DFT-PBEsol gives Cd3Hg3S4Se2 [P1] (2 + 2 superlattice) an optical reflectivity at a wavelength of 589 nm of 26.98 %, a real refractive index (589 nm) of 3.019, a k at 589 nm of 0.622, a real refractive index (193 nm) of 2.054 and a k at 193 nm of 1.431.
DFT-r2SCAN gives orthorhombic NiGe [Pnma] an optical reflectivity at a wavelength of 589 nm of 55.16 %, a real refractive index (589 nm) of 3.342, a k at 589 nm of 3.311, a real refractive index (193 nm) of 1.216 and a k at 193 nm of 2.497.
DFT-r2SCAN gives As2Au2BaSr [P-3m1] (1 + 1 superlattice) an optical reflectivity at a wavelength of 589 nm of 42.34 %, a real refractive index (589 nm) of 4.019, a k at 589 nm of 1.641, a real refractive index (193 nm) of 1.595 and a k at 193 nm of 1.486.
rMGGAC gives MnPtSe4 [C2/m] an optical reflectivity at a wavelength of 589 nm of 41.79 %, a real refractive index (589 nm) of 3.642, a k at 589 nm of 1.865, a real refractive index (193 nm) of 1.505 and a k at 193 nm of 1.054.
AM05 predicts that HfSiW [Pnma] has an optical reflectivity at a wavelength of 589 nm of 52.21 %, a real refractive index (589 nm) of 3.890, a k at 589 nm of 2.941, a real refractive index (193 nm) of 1.968 and a k at 193 nm of 2.297.
DFT-PBEsol predicts that Ag2BiSb [Pmma] (1 + 1 superlattice) (remark: doubtful) has an optical reflectivity at a wavelength of 589 nm of 72.57 %, a real refractive index (589 nm) of 1.988 and a k at 589 nm of 4.479.
DFT-r2SCAN gives GeHfNi [P-6m2] an optical reflectivity at a wavelength of 589 nm of 45.95 %, a real refractive index (589 nm) of 2.972, a k at 589 nm of 2.494, a real refractive index (193 nm) of 1.868 and a k at 193 nm of 2.237.
DFT-PBEsol predicts that YLuBiO2 [Cmme] (2 + 2 superlattice) (remark: doubtful) has an optical reflectivity at a wavelength of 589 nm of 11.65 %, a real refractive index (589 nm) of 2.006 and a k at 589 nm of 0.212.
DFT-r2SCAN predicts that Nb5Pd2V5 [Pmma] (2 + 2 superlattice) has an optical reflectivity at a wavelength of 589 nm of 63.01 %, a real refractive index (589 nm) of 3.197, a real refractive index (193 nm) of 0.945 and a k at 193 nm of 2.590.
MN15-L predicts that BaMgSi2SrZn [Pmm2] (1 + 1 superlattice) has an optical reflectivity at a wavelength of 589 nm of 50.58 %, a k at 589 nm of 2.731, a real refractive index (193 nm) of 0.791 and a k at 193 nm of 1.772.
DFT-PBEsol gives Cr4Ga [I4/m] an optical reflectivity at a wavelength of 589 nm of 61.74 %, a real refractive index (589 nm) of 4.691, a real refractive index (193 nm) of 1.569 and a k at 193 nm of 2.176.
DFT (LDA) predicts that As2HgMg2 [P3m1] has an optical reflectivity at a wavelength of 589 nm of 48.82 %, a real refractive index (589 nm) of 4.559, a k at 589 nm of 2.175, a real refractive index (193 nm) of 0.830 and a k at 193 nm of 2.214.
DFT-r2SCAN gives Al2SnBi2 [I4/mmm] (remark: doubtful: it relaxed to a cell whose proportions differ from the given one's by over 8%) an optical reflectivity at a wavelength of 589 nm of 68.39 %, a real refractive index (589 nm) of 2.635, a k at 589 nm of 4.487, a real refractive index (193 nm) of 0.431 and a k at 193 nm of 2.111.
SCAN predicts that Nb5Pd [P4/mmm] has an optical reflectivity at a wavelength of 589 nm of 65.61 %, a real refractive index (589 nm) of 2.774, a k at 589 nm of 4.245, a real refractive index (193 nm) of 0.901 and a k at 193 nm of 2.920.
OFR2 predicts that AgAs2CuO2Th2 [P-4m2] has an optical reflectivity at a wavelength of 589 nm of 46.67 %, a real refractive index (589 nm) of 4.684, a k at 589 nm of 1.681, a real refractive index (193 nm) of 2.176 and a k at 193 nm of 1.715.
WC predicts that FeSi2 (iron disilicide) [P4/mmm] has an optical reflectivity at a wavelength of 589 nm of 45.79 %, a real refractive index (589 nm) of 3.907, a k at 589 nm of 2.179, a real refractive index (193 nm) of 2.164 and a k at 193 nm of 3.260. In the lab, FeSi2 (β, Cmce) shows a refractive index of 5.6.